Calculated properties

ωB97X-D3(BJ) predicts that the product complex of the gas-phase protolysis CoCp2 + N2H4 → Co(NH2NH)Cp + CpH (doublet) has a r(H–C) for the bond made in the reaction of 1.11 angstrom and a MBO(H–C) for the bond formed during the reaction of 0.90. ωB97X-D3(BJ) predicts that the product complex of the gas-phase protolysis Ni(CH2CHCH2)Cp + CH3OH → Ni(CH2CHCH2)(CH3O) + CpH (S = 0) has a r(H–C) for the bond made in the reaction of 1.10 angstrom and a MBO(H–C) for the bond formed during the reaction of 0.91. ωB97X-D3(BJ) predicts that the transition state of the gas-phase reaction HfCp2Cl2 + SiH(OSiH3)3 → Hf(Si(OSiH3)3)CpCl2 + CpH (singlet path; second reactant: a molecular model of a hydride; surface modeled: silica) has a bond-forming H···C distance of 1.18 angstrom and a MBO(H···C) for the bond being formed of 0.67. ωB97X-D3(BJ) predicts that the transition state of the gas-phase protolysis Ir(MeCp)(chd) + N2H4 → Ir(NH2NH)(chd) + MeCpH (singlet path; MeCpH: 1-methylcyclopentadiene, chd: 1,3-cyclohexadiene) has a bond-forming H···C distance of 1.41 angstrom and a MBO(H···C) for the bond being formed of 0.52. ωB97X-D3(BJ) gives the encounter complex in the gas-phase addition reaction of MoO2Cl2 with HCHO yielding Mo(HCOO)(OH)Cl2 (S = 0) a hydrogen–carbon distance for the bond that the reaction cleaves of 1.11 angstrom, a Mayer bond order of the H–C bond broken in the reaction of 0.93, a r(H–O) for the bond made in the reaction of 2.44 angstrom, a MBO(H–O) for the bond formed during the reaction of 0.00, a r(C–O) for the bond made in the reaction of 4.99 angstrom and a MBO(C–O) for the bond formed during the reaction of 0.00. ωB97X-D3(BJ) predicts that the transition state of the gas-phase silylation Ni(CH2CHCH2)Cp + SiH4 → Ni(SiH3)Cp + CH3CHCH2 (on the singlet surface) has a bond-forming H···C distance of 1.62 angstrom and a MBO(H···C) for the bond being formed of 0.26. ωB97X-D3(BJ) gives the transition state of the gas-phase reaction Hf(CH3)2Cp2 + cyclo[NHSiH2NHSiH2] → Hf(cyclo[NSiH2NHSiH2])(CH3)Cp2 + CH4 (singlet path; second reactant: a molecular model of a silazane ring of two Si; surface modeled: silicon nitride) a bond-forming H···C distance of 1.45 angstrom and a MBO(H···C) for the bond being formed of 0.42. ωB97X-D3(BJ) predicts that the product complex of the gas-phase protolysis CoCp(CO)2 + HI → CoI(CO)2 + CpH (singlet) has a r(H–C) for the bond made in the reaction of 1.10 angstrom and a MBO(H–C) for the bond formed during the reaction of 0.94. ωB97X-D3(BJ) gives the transition state of the gas-phase reaction Ru(EtCp)(dmpd) + C6H5OH → Ru(OC6H5)(dmpd) + EtCpH (singlet path; second reactant: a molecular model of a phenolic hydroxyl; surface modeled: an oxidised carbon mask, or a resist; EtCpH: 1-ethylcyclopentadiene, dmpd: 2,4-dimethylpentadienyl) a bond-forming H···C distance of 1.29 angstrom and a MBO(H···C) for the bond being formed of 0.58. ωB97X-D3(BJ) predicts that the product complex of the gas-phase protolysis MoCp(CO)2(NO) + CH3OH → Mo(CH3O)(CO)2(NO) + CpH (S = 0) has a r(H–C) for the bond made in the reaction of 1.11 angstrom and a MBO(H–C) for the bond formed during the reaction of 0.91. ωB97X-D3(BJ) gives the reactant complex of the gas-phase protolysis Pt(CH3)2(cod) + HCl → Pt(CH3)(cod)Cl + CH4 (singlet; cod: 1,5-cyclooctadiene) a r(H–C) for the bond made in the reaction of 2.62 angstrom and a MBO(H–C) for the bond formed during the reaction of 0.00. ωB97X-D3(BJ) gives the transition state of the gas-phase reaction Hf(CH3O)3Cp + Si(OH)(CH3)(OSiH3)2 → Hf(OSi(CH3)(OSiH3)2)(CH3O)3 + CpH (singlet path; second reactant: a molecular model of a silanol beside a methyl; surface modeled: a low-k organosilicate) (remark: another of the model's groups binds in the highest saddle, which may lie too low) a bond-forming H···C distance of 1.39 angstrom and a MBO(H···C) for the bond being formed of 0.51. ωB97X-D3(BJ) gives the product complex of the gas-phase protolysis Rh(C2H4)2Cp + N2H4 → Rh(NH2NH)(C2H4)2 + CpH (S = 0) a r(H–C) for the bond made in the reaction of 1.10 angstrom and a MBO(H–C) for the bond formed during the reaction of 0.92. ωB97X-D3(BJ) gives the gas-phase reaction Ru(cyclo[CHCHCHCHN])(EtCp) + Si(OH)(NH2)3 → Ru(cyclo[CHCHCHCHN])(OSi(NH2)3) + EtCpH (second reactant: a molecular model of a silanol on nitride; surface modeled: silicon nitride; EtCpH: 1-ethylcyclopentadiene) a r_H–C (new bond in product 2) of 1.11 angstrom and a BO_Mayer(H–C) of the new bond in product 2 of 0.92. ωB97X-D3(BJ) predicts that the first-order saddle point along the gas-phase silylation pathway from In(CH3)3 + SiH2Cl2 to In(SiHCl2)(CH3)2 + CH4 (on the singlet surface) has a bond-forming H···C distance of 1.54 angstrom and a MBO(H···C) for the bond being formed of 0.35. ωB97X-D3(BJ) predicts that the product complex of the gas-phase silylation Sc(MeCp)3 + SiH4 → Sc(MeCp)2(SiH3) + MeCpH (singlet; MeCpH: 1-methylcyclopentadiene) has a r(H–C) for the bond made in the reaction of 1.10 angstrom and a MBO(H–C) for the bond formed during the reaction of 0.90.